{"compound": "RhCl(CO)* → RhCl* + CO* on Rh(111) precovered with 6.0 N atoms/nm²", "system": "supercell area of 1.01 nm²", "method": "rev-vdW-DF2", "remark": "the layer has a lower arrangement that the search missed; the barrier may be too high, as the path starts above the reactants' lowest state; the layer rearranges into a higher form than its reference, and a lower one may exist", "Rh-C separation at the saddle point for the dissociating bond [Å]": 2.52, "imaginary frequency of the transition state (magnitude, rigid slab) [cm-1]": 76, "total net Bader charge of the adsorbed species in the TS geometry [e]": -0.12, "zero-point energy correction to the forward activation energy [eV]": -0.04}